compound, symmetry, case, theory, heat of solution of arsenic on the cobalt sublattice [eV], E_sol(As_Co) at the solubility limit [eV], As_Co defect relaxation volume ΔV_rel [Å³]
cubic cobalt metal, P4_132, As as a dilute alloying solute, r²SCAN, 0.41, 0.83, 4.0